Task: estimate the r2SCAN meta-GGA result for orthorhombic Ir2 Rh1 W1 [Amm2].
Answer: ω_p 4.46 eV, rms band velocity at the Fermi level 4.27 ×10⁵ m/s, product of resistivity and mean free path 11.4 ×10⁻¹⁶ Ω m², lowest plasma frequency ω_p 4.20 eV, maximum plasma frequency 4.61 eV and ρλ product along the best axis 10.4 ×10⁻¹⁶ Ω m²

Task: estimate the r2SCAN meta-GGA result for monoclinic Co2 Si4 Zr3 [C2/m].
Answer: relative change in magnetic moment per unit volumetric strain, (dM/M)/(dV/V) 1.95 and bulk modulus of elasticity 163 GPa

Task: estimate the r2SCAN shifted to the HSE06 gap result for double perovskite cesium sodium yttrium fluoride.
Answer: RI (long-wavelength limit) 1.50, high-frequency relative permittivity 2.25, refractive index at a wavelength of 589 nm 1.51, Abbe number V_d 88, optical absorption edge at 1 μm⁻¹ (direct transitions only) 9.36 eV and calculated excess of the optical onset over the energy gap 0.05 eV

Task: estimate the r2SCAN+rVV10 result for monoclinic potassium gold(III) chloride (KAuCl4) [P2_1/c].
Answer: hole effective mass m_h* at 2° from [001] 2.1 m₀, m*_h,b 5.5 m₀ and hole effective mass m_h* at 2° from the (100) normal 21 m₀

Q: What does r2SCAN meta-GGA give for tetragonal N1 Pa1 S1 [P4/nmm]?
A: The heat of formation is -2.1 eV/atom.

Q: What does r2SCAN+rVV10 give for Mg2Ga2Se3S2 [P-3m1]?
A: The elastic shear modulus is 24.3 GPa, the Young's modulus (Y) is 61.0 GPa, the Poisson's coefficient ν is 0.26, the density is 4.10 g/cm3, the bulk modulus of elasticity is 38.8 GPa and the universal anisotropy factor A_U is 1.2.

Q: What does r2SCAN meta-GGA give for rhombohedral Ag2 Cu1 Y4 Zn1 [R-3m]?
A: The Y 4d orbital occupancy per atom is 2.3, the mean energy of the filled yttrium 4d states measured from the Fermi level is -1.88 eV, the Cu 3d orbital occupancy per atom is 9.7, the mean energy of the filled copper 3d states measured from the Fermi level is -3.08 eV, the Ag 4d orbital occupancy per atom is 9.7 and the mean energy of the filled silver 4d states measured from the Fermi level is -5.36 eV.

Q: What does r2SCAN meta-GGA give for tetragonal Ag1 As4 Pd3 Sr2 [P-4m2]?
A: The average volume of strontium atoms by Bader partitioning is 18.5 Å3, the average volume of palladium atoms by Bader partitioning is 20.3 Å3, the average volume of silver atoms by Bader partitioning is 19.6 Å3 and the average volume of arsenic atoms by Bader partitioning is 21.8 Å3.

Q: What does r2SCAN+rVV10 give for SrGaBi [Pnma]?
A: The heat of formation is -0.7 eV/atom.

Task: estimate the r2SCAN meta-GGA result for tetragonal Al1 Au1 C1 Sc2 [P4/mmm].
Answer: elastic modulus c11 228 GPa, elastic modulus c12 58.9 GPa, elastic modulus c13 80.8 GPa, elastic modulus c33 251 GPa, elastic modulus c44 82.4 GPa and elastic modulus c66 59.8 GPa

Task: estimate the r2SCAN+rVV10 result for CdZnTeSe [R3m].
Answer: nearest-neighbour Zn–Se distance 2.56 Å, nearest-neighbour Cd–Se distance 2.62 Å and nearest-neighbour Zn–Te distance 2.62 Å

Q: What does r2SCAN meta-GGA give for monoclinic Cs5 O6 Os1 [C2/m]?
A: The electron DOS effective mass is 3.9 m₀, the N_C (300 K) is 1.9e+20 cm^-3, the energy separation to the next conduction band of the same spin is 0.01 eV, the m_h* is 18 m₀, the m_h* (DOS) is 12 m₀ and the effective density of states in the valence band at 300 K is 1e+21 cm^-3.

Q: What does r2SCAN+rVV10 give for orthorhombic Mn1 Se5 Sr2 Zr1 [Cmc2_1]?
A: The elastic modulus c44 is 23.5 GPa, the elastic modulus c55 is 29.0 GPa and the elastic modulus c66 is 26.9 GPa.

Task: estimate the r2SCAN meta-GGA result for monoclinic Cu6 Pd5 Pt1 [C2/m].
Answer: 450 nm reflectance 58 %, 550 nm reflectance 64 %, 633 nm reflectance 67 % and 650 nm reflectance 67 %

Q: What does r2SCAN meta-GGA give for orthorhombic Cu1 Y3 Zn2 [Cmmm]?
A: The CIE 1976 lightness is 73, the CIE a* is 1, the CIELAB yellow-blue coordinate b* is 2 and the chroma (C*_ab) is 3.

Task: estimate the r2SCAN meta-GGA result for rhombohedral Ca3 Na1 O6 Ru1 [R-3c].
Answer: Ca quadrupolar coupling magnitude 2.33 MHz, frequency of the uppermost Ca NQR line 0.490 MHz, EFG V_zz (Ru) 0.84 ×10²¹ V/m², Ru-site field-gradient asymmetry parameter 0.00, Ru quadrupolar coupling magnitude 9.29 MHz and frequency of the uppermost Ru NQR line 2.79 MHz